{"formula": "clean silicon (001) 2×1 surface under an equibiaxial in-plane strain of +1.5%", "case": "reaction As (second layer) + Si (top layer) → As (top layer) + Si (second layer) (direct exchange between the top two layers; the two bonded atoms swap places directly, with no adatom or vacancy to help), 2.44 nm² cell", "xc": "r2SCAN+rVV10", "remark": "not checked against measurements; a bare dimer is flat rather than buckled in some state; its electronic state is in doubt; on this stretched face a flat dimer may be lower", "forward reaction barrier, E_a,fwd [eV]": 1.12, "ΔE‡_rev [eV]": 2.04}
{"formula": "shorted VN/BaTiO3/VN ferroelectric capacitor (tetragonal P4mm film, all layers (001)-oriented)", "case": "17 cation planes thick, ending in TiO2, rock-salt VN strained to fit the film, abrupt single-domain model", "xc": "r2SCAN+rVV10", "remark": "not checked against measurements", "min. principal electrode strain for lattice matching to the film (tensile > 0) [%]": -3.2, "algebraically larger principal strain of the electrode made commensurate with the film (compression negative) [%]": -3.2}
{"formula": "the gas-phase dissociative ionization e⁻ + ReMe → Re⁺ + CH3 + 2 e⁻", "xc": "PBE0-D3(BJ)//ωB97X-D3(BJ)", "remark": "not checked against measurements", "minimum energy thermochemically required for the reaction at 0 K [eV]": 9.70}
{"formula": "perovskite SrTiO3 with 2 Ta for Ti and 1 Sr vacancy in 8 formula units", "case": "lowest arrangement found, stress-free, space group P2, pseudocubic axes a ≤ b ≤ c, single domain at 0 K and fixed strain", "xc": "r2SCAN+rVV10 with PBEsol's Born charges and ε∞", "remark": "this method missed its lab check; the cell is polar, so this may be a frozen ferroelectric's response; omits the quantum motion that keeps real SrTiO3 non-polar", "lowest principal static k-value": 58.2, "second-largest principal static dielectric constant": 245, "highest principal value of the static permittivity tensor": 317}
{"formula": "the gas-phase dissociative electron attachment e⁻ + CClBr3 → CBr3 + Cl⁻", "xc": "ωB97M-V//ωB97X-D3(BJ)", "remark": "not checked against measurements", "minimum energy thermochemically required for the reaction at 0 K [eV]": -0.64}
{"formula": "unsupported (112) nanosheet comprising 8 cationic layers of t-Hf0.5Zr0.5O2 (P42/nmc)", "case": "indexed on a 3.6 × 3.6 × 5.2 Å cell, Hf and Zr in alternate planes, with 3 × (O replaced by NH) on each face per 37 Å² cell", "xc": "r2SCAN+rVV10", "remark": "the same calculation in HSE06 missed its lab check; sensitive to the arrangement of H; the k-mesh can miss a band edge", "ionisation energy from the bulk band edge (mean of both faces) [eV]": 5.58}
{"formula": "gaseous LaBr3", "case": "name: lanthanum tribromide", "xc": "binary-encounter-Bethe (BEB) theory on Hartree-Fock orbitals with an ωB97M-V threshold", "remark": "not checked against measurements; Hartree-Fock's electronic state may differ from DFT's", "12 eV total electron ionisation (EI) cross-section [Å²]": 0.940, "15 eV total electron ionisation (EI) cross-section [Å²]": 4.40, "20 eV total electron ionisation (EI) cross-section [Å²]": 8.93, "30 eV total electron ionisation (EI) cross-section [Å²]": 13.7, "50 eV total electron ionisation (EI) cross-section [Å²]": 17.0, "70 eV total electron ionisation (EI) cross-section [Å²]": 17.1}
{"formula": "amorphous 2:2:1 indium-gallium-zinc oxide", "case": "O atom (bonded to 1 In, 2 Ga and 1 Zn; 3.46 Å from the defect) at interstitial H (charge -1; as a hydroxyl; nearest metals Ga at 2.7 Å, Zn at 2.7 Å, In at 2.9 Å, In at 2.9 Å and In at 3.1 Å)", "xc": "LAK on r2SCAN geometries", "remark": "such values missed their lab check; a learned potential made the glass; metals trap two of the electrons, and in HSE06 such forms are almost never as stable as charge +1", "NQCC C_Q for ¹⁷O [MHz]": 4.48}
{"formula": "gas-phase dissociation As(OEt) → As + OEt", "xc": "CCSD(T)//ωB97X-D3(BJ)", "remark": "not checked against measurements; a structure keeps a stray imaginary mode", "bond strength (BDE, 0 K) [eV]": 2.65}
{"formula": "rhodium", "sg": "Fm-3m, No. 225", "case": "free-standing 0.94 nm thick (110) film, 7 atomic layers", "xc": "RPBE on rescaled r2SCAN geometries", "remark": "functionals differ widely on its moments", "DOS at E_F [states/(eV atom)]": 1.82}
{"formula": "α-cristobalite SiO2(101) at a coverage of 4.9 NH2 nm⁻²", "case": "band of the C-H stretch of CH2 bonded to C and N (the lower in wavenumber of 2 such; 5 modes per cell) at the reacting site after the step N-H* + Hf(NEtMe)4 → N-Hf(NEtMe)3* + HNEtMe, 1.6 nm² cell", "xc": "rev-vdW-DF2", "remark": "such values missed their lab check in r2SCAN+rVV10; one of several forms of this termination; the product may have lower forms", "ω_harm (intensity-weighted mean) [cm⁻¹]": 2833}
{"formula": "splitting of the silicon–nitrogen bond of Si(OH)2-NH in the Si(OH)2NH(SiH2NH)2 ring, a molecular model of silicon nitride, through H3O⁺-mediated acid hydrolysis in water", "case": "3 further explicit waters, etchant at 1 mol/L, a second alternative to the lowest path found, associative path", "xc": "ωB97M-V/C-PCM//B3LYP-D4", "remark": "this method missed its lab check; ωB97M-V's Si-N barriers are far below those from measured etch rates", "Gibbs free energy barrier at 25 °C (largest rise from the reactants or any preceding minimum) [kJ mol⁻¹]": 42.0}
{"formula": "amorphous 1:1:2 indium-gallium-zinc oxide", "case": "In atom (neighbours O at 2.11, 2.12, 2.13, 2.16 and 2.21 Å; nearest metal Zn at 3.06 Å; 3.95 Å from the defect) at an O vacancy (charge +1; the missing O was bonded to 1 In and 2 Zn; nearest metals Zn at 1.7 Å, Zn at 2.2 Å, In at 2.2 Å, Zn at 2.8 Å and In at 3.2 Å)", "xc": "r2SCAN", "remark": "a learned potential made the glass; it may ionize in a larger cell; this form is never the stable one in HSE06", "integrated s spin density within the atom's PAW sphere [electrons]": 0.004, "p contribution to the atom's net spin in its projector augmented-wave (PAW) sphere [electrons]": 0.000, "d-orbital spin population in the atom's PAW sphere [electrons]": 0.001}
{"formula": "CHC(C)O adsorbed on the Cu(111) surface", "xc": "rev-vdW-DF2", "q_ads (Bader) [e]": -1.04, "change in work function due to adsorption of one adsorbate per 0.9 nm² [eV]": 0.91, "largest harmonic frequency of the adsorbed species [cm⁻¹]": 2900}
{"formula": "4H-silicon carbide", "case": "vacancy-F pair (Va_C–F_C), 4H polytype, charge 0, spin 1/2, on the quasi-cubic site of C and the quasi-cubic site of C, about C1 symmetry, nucleus: Si with 4 C at 1.87 to 1.89 Å, 2.9 Å from the atom with the most spin", "xc": "DD-PBE0 on HSE06 geometries", "remark": "the isotropic part lacks core polarization", "isotropic part of the ²⁹Si hyperfine tensor [MHz]": -32.5, "axial component b of the ²⁹Si hyperfine tensor (A∥ = a + 2b) [MHz]": -1.76}
{"formula": "gas-phase dissociative electron attachment e⁻ + Ru(EtCp)(CO) → Ru(CO) + EtCp⁻", "xc": "PBE0-D3(BJ)//ωB97X-D3(BJ)", "remark": "not checked against measurements", "minimum energy thermochemically required for the reaction at 0 K [eV]": 1.88}
{"formula": "fluorine transfer from adsorbed TaF2 to the N-terminated ε-TaN(10-11) surface to form adsorbed TaF", "xc": "harmonic transition-state theory on r2SCAN+rVV10//rev-vdW-DF2", "remark": "the same calculation in rev-vdW-DF2 missed its lab check on barriers", "log10(k_f/s⁻¹) at 200 °C": 6.1, "log10(k_f/s⁻¹) at 300 °C": 7.3, "log10(k_f/s⁻¹) at 400 °C": 8.2, "log10 of the reverse rate coefficient in s⁻¹ per surface site at 300 °C, for unit coverages of the reacting species": 5.9}
{"formula": "the gas-phase oxidative addition MoCp2 + CH3OH → MoH(CH3O)Cp2", "xc": "ωB97M-V//ωB97X-D3(BJ)", "remark": "this method missed its lab check on transition metals' reaction enthalpies", "ΔH_r(T = 298 K) [kJ mol⁻¹]": -76.9, "Gibbs free energy of the products relative to the reactants at 100 °C and 1 bar [kJ mol⁻¹]": -3.5, "Gibbs free energy of the products relative to the reactants at 200 °C and 1 bar [kJ mol⁻¹]": 15.7, "Gibbs free energy of the products relative to the reactants at 300 °C and 1 bar [kJ mol⁻¹]": 34.7, "Gibbs free energy of the products relative to the reactants at 400 °C and 1 bar [kJ mol⁻¹]": 53.5}
{"formula": "iridium", "sg": "Fm-3m, No. 225", "case": "under a constant hydrostatic pressure of 8 GPa, in tension along [100], other stresses relaxed, stress and strain counted from the hydrostatic state", "xc": "r2SCAN", "remark": "past the first instability in r2SCAN", "length of the most stretched Ir–Ir bond at 27.5% tensile strain [Å]": 3.028, "length of the most stretched Ir–Ir bond at 30% tensile strain [Å]": 3.062, "length of the most stretched Ir–Ir bond at 32.5% tensile strain [Å]": 3.097}
{"formula": "gas-phase fragmentation pathway [BCl]⁺ → [Cl]⁺ + B", "xc": "ωB97M-V//ωB97X-D3(BJ)", "remark": "not checked against measurements", "reaction energy for dissociation at 0 K [eV]": 8.39}
{"formula": "one Ta atom on free-standing monolayer h-BN with a single N vacancy", "xc": "RPBE on r2SCAN+rVV10 geometries", "remark": "the same calculation in r2SCAN+rVV10 missed its lab check; a lower state that displaces an atom of the sheet isn't counted", "E_bind at the most favourable binding site, free-atom reference, positive when bound [eV]": 4.28, "energy of the most strongly bound site measured from the adatom state on the pristine sheet [eV]": -4.18}
{"formula": "wurtzite aluminum nitride", "sg": "P63mc, No. 186", "case": "Sn substitutional on Al (Sn_Al), charge -1", "xc": "PBEsol", "Sn–N distance to the 3 nearest N neighbors [Å]": 2.15, "Sn–N bond-stretching stiffness for each of the 3 N atoms closest to Sn [eV/Å²]": 8.6, "distance between Sn and its 4th closest N neighbour [Å]": 2.67, "k_stretch(Sn–N) for the 4th nearest N [eV/Å²]": 1.0}
{"formula": "monoclinic hafnium oxide", "sg": "P21/c, No. 14", "case": "H-F pair (H_i–F_O), charge +1, spin 1/2, on the O site with 3 Hf at a mean 2.08 Å, about C1 symmetry, nucleus: Hf with 7 O at 2.05 to 2.24 Å, 3.34 Å from the atom with the most spin", "xc": "PBEsol on HSE06 geometries", "remark": "hardly checked against measurements for such a metal; this charge is never the stable one; the orbital term is left out, and may be large; the isotropic part lacks core polarization", "¹⁷⁷Hf isotropic hyperfine parameter a_iso [MHz]": 16.7, "¹⁷⁷Hf anisotropic hyperfine parameter b (A∥ = a + 2b) [MHz]": -1.04}
{"formula": "ordered In0.125Al0.875N", "sg": "Cm, No. 8", "case": "Ca substitutional on Al (Ca_Al), an ordered alloy, on the 2a site with 4 N neighbours at a mean 1.91 Å", "xc": "DD-RSH-CAM", "remark": "this method missed its lab check", "trap level E_t − E_v (0/−1) [eV]": 1.45, "trap depth E_c − E_t (0/−1) [eV]": 3.78}